First-principles data

| formula | space group | case | method | remark | result |
|---|---|---|---|---|---|
| nickel silicide (NiSi2) | Fm-3m, no. 225 | (111) cleavage, fluorite structure | DFT (r2SCAN) | this method missed its lab check; leaves out plastic flow and lattice trapping | minimum Griffith mode-I fracture toughness over crack-front directions 0.66 MPa m^0.5; highest mode-I Griffith critical stress intensity KG among all crack-front directions 0.69 MPa m^0.5 |
| titanium nitride (TiN) | Fm-3m, no. 225 | (311) cleavage | DFT (r2SCAN) | this method missed its lab check; r2SCAN probably overstates the clean faces' magnetism; leaves out plastic flow and lattice trapping | minimum Griffith mode-I fracture toughness over crack-front directions 1.61 MPa m^0.5; highest mode-I Griffith critical stress intensity KG among all crack-front directions 1.62 MPa m^0.5 |
| N4Si3 | P6_3/m, no. 176 | (0001) cleavage, isostructural with β-Si3N4 | DFT (r2SCAN) | this method missed its lab check; may depend on the slab's thickness; leaves out plastic flow and lattice trapping | K_Ic (Griffith) 1.54 MPa m^0.5 |
| Ti-Al compound TiAl | P4/mmm, no. 123 | (111) cleavage, L10 structure | DFT (r2SCAN) | this method missed its lab check; r2SCAN probably overstates the clean faces' magnetism; leaves out plastic flow and lattice trapping | minimum Griffith mode-I fracture toughness over crack-front directions 0.84 MPa m^0.5; highest mode-I Griffith critical stress intensity KG among all crack-front directions 0.85 MPa m^0.5 |
| Ru | Fm-3m, no. 225 | (100) cleavage | DFT (r2SCAN) | this method missed its lab check; r2SCAN probably overstates the clean faces' magnetism; leaves out plastic flow and lattice trapping | minimum Griffith mode-I fracture toughness over crack-front directions 1.77 MPa m^0.5; highest mode-I Griffith critical stress intensity KG among all crack-front directions 1.81 MPa m^0.5 |